When an atomically thin sheet of Bi2Se2Te (parallel bilayer, Se-on-Se stacking) is calculated with LDA, the interlayer binding energy of the bilayer is 0.128 J/m2.

When CoCu in P-3m1 is calculated with PBEsol (remark: doubtful: it includes the strain energy of another functional's geometry), the ΔHf is 0.1 eV per atom.